Computed values

| compound | symmetry | method | remark | result |
|---|---|---|---|---|
| tetragonal Hf2Ni3 | I4/mmm | r²SCAN | - | atomic volume 14.7 Å³/atom |
| half-Heusler CaAuBi | - | r²SCAN+rVV10 | - | computed energy gap 0.00 eV |
| tetragonal Rh3Pt5 | I-4m2 | r²SCAN | - | atomic volume 14.8 Å³/atom |
| Fe3(BO3)F3 | P63/m | r²SCAN+U | - | electron density-of-states effective mass 0.53 mₑ; 300 K effective density of conduction-band states NC 9.8e+18 cm⁻³; energy separation to the next conduction band of the same spin 0.38 eV; mh* 35 mₑ; DOS effective mass m*_DOS (holes) 42 mₑ; effective density of states in the valence band at 300 K 6.8e+21 cm⁻³ |
| cubic Rb2MnI6 | Fm-3m | r²SCAN+U+rVV10 | - | σ_abs/V for a small spherical nanoparticle in water at λ = 400–700 nm 5.5 μm²/μm³; σ_abs/V for a small spherical nanoparticle in water at λ = 700–1350 nm 21 μm²/μm³ |
| tetragonal Sr2RhAuN | P4/mmm | r²SCAN | - | K0 74 GPa |
| tetragonal PtSnO4 | I41md | r²SCAN | - | elastic stiffness constant C11 455 GPa; elastic stiffness constant C12 28.6 GPa; elastic stiffness constant C13 159 GPa; elastic stiffness constant C33 474 GPa; elastic stiffness constant C44 102 GPa; elastic stiffness constant C66 18.8 GPa |
| monoclinic C13H16FNO | P21 | HSE | - | computed energy gap 4.78 eV |
| trigonal Hf4In2BN | P-3m1 | r²SCAN | - | interband contribution to ε2 at 3 eV 14; interband contribution to ε2 at 5 eV 8.0 |
| Li2FeTiO4 | Cc | r²SCAN+U | - | atomic volume 9.2 Å³/atom |
| monoclinic CsMo2O2(PO4)(P2O7) | P2/c | r²SCAN+U | - | pressure derivative of the band gap 64.5 meV/GPa; computed V(dE_g/dV) -1.06 eV; computed aV (lowest direct gap) -0.92 eV; volume dependence of the magnetic moment, ∂ln m/∂ln V 0.01; inverse volume compressibility 16.4 GPa |
| orthorhombic Na2CaMoF8 | Pmmm | r²SCAN+U | - | ΔHf -3.23 eV/atom |
| monoclinic Tm2CuB4O10 | P21/c | r²SCAN shifted to the HSE06 gap | - | refractive index in the long-wavelength limit 1.79; optical dielectric constant 3.21; refractive index at 589 nm 1.81; long-wavelength Δn 0.054; double refraction for 589 nm light 0.061; Abbe number (νd) 62 |
| rhombohedral CeHfFe2H6 | R-3m | r²SCAN | - | nearest-neighbour Fe–H distance 1.61 Å; nearest-neighbour Hf–H distance 2.07 Å; nearest-neighbour Ce–H distance 2.49 Å |
| monoclinic Ca3Cd2O5 | C2/m | r²SCAN | - | electron effective mass at 17° from the normal to the bc plane 0.31 mₑ; electron effective mass at 17° from the c axis 0.36 mₑ; electron effective mass along b 0.37 mₑ |
| orthorhombic Mn5GeSi2 | Amm2 | r²SCAN | - | ΔHf -0.31 eV/atom |
| orthorhombic SrMg5In2 | Immm | r²SCAN | - | density of states at the Fermi level 0.35 per eV per atom |
| tetragonal Y5BiTe4 | I4/mmm | r²SCAN+rVV10 | metallic, and in good metals electrons carry most of the heat | ratio of bulk to shear moduli (K/G) 2.34; vl 3.99 km s⁻¹; speed of sound (transverse waves) 2.08 km s⁻¹; average speed of sound 2.33 km s⁻¹; Debye temperature (ΘD) 224 K; amorphous limit of the lattice thermal conductivity 0.48 W/(m·K) |
| triclinic LaSe2F | P-1 | HSE | - | computed minimum vertical gap between the valence and conduction bands 1.86 eV; computed electronic band gap Eg with SOC included 1.78 eV |
| rhombohedral Ba3Au2Al7 | R-3m | r²SCAN | - | plasma frequency ωp 4.28 eV; root mean square (RMS) electron velocity on the Fermi surface 5.95 ×10⁵ m/s; ρ·λ 16.9 ×10⁻¹⁶ Ω m²; min. plasma freq. 4.19 eV; maximum plasma frequency 4.33 eV; product of resistivity and electron mean free path along the most favourable axis 16.8 ×10⁻¹⁶ Ω m² |
| orthorhombic Sr2As3 | Pnna | r²SCAN+rVV10 | - | plasma frequency ωp 3.06 eV; root mean square (RMS) electron velocity on the Fermi surface 6.24 ×10⁵ m/s; ρ·λ 34.0 ×10⁻¹⁶ Ω m²; min. plasma freq. 0.88 eV; maximum plasma frequency 3.73 eV; product of resistivity and electron mean free path along the most favourable axis 23.5 ×10⁻¹⁶ Ω m² |
| monoclinic Ba2PbUS6 | C2/m | r²SCAN+rVV10 shifted to the HSE06 gap | - | nb(589 nm) 3.25; refractive index at 24° from [001] at a wavelength of 589 nm 3.32; refractive index at 589 nm in a direction 59° from the a axis 3.35 |
| monoclinic KY(CO3)2 | C2/c | r²SCAN | - | mean Bader charge on potassium atoms 0.89 e; mean Bader charge on yttrium atoms 2.35 e; mean Bader charge on carbon atoms 2.37 e; mean Bader charge on oxygen atoms -1.33 e |
| triclinic Fr3CuF6 | P-1 | r²SCAN | - | Cu-site Vzz 0.019 ×10²¹ V/m²; Cu-site field-gradient asymmetry parameter 0.86; absolute value of eQV_zz/h at the copper nucleus 0.100 MHz; frequency of the uppermost Cu NQR line 0.056 MHz |